First-principles data

Crystal	Space group	Theory	Result
EuMnNH2	P4/mmm	r²SCAN	average QTAIM charge of Eu 1.56 e; average QTAIM charge of Mn 1.11 e; average QTAIM charge of N -1.58 e; average QTAIM charge of H -0.54 e
RuAgF7	P21/c	r2SCAN shifted to the HSE06 gap	RI at 589 nm (42° from the c axis) 1.76; 589 nm refractive index along an indicatrix axis inclined at 20° to a 2.19; real part of the refractive index for E ∥ b at 589 nm 2.54